When NaAuZn2Sn [I4mm] is calculated with HISS, the volume per atom is 20.8 Å³ per atom. When Ba2SrWO6 [Fm-3m] is calculated with r²SCAN, the volume per atom is 16.0 Å³ per atom. When PbSnS2 [Pmc21] is calculated with vdW-DF2, the volume per atom is 29.8 Å³ per atom. We ran PET-MAD-S 1.6 (machine-learned potential) on K2CdZnF6 [Fm-3m] and found that its volume per atom is 14.9 Å³ per atom.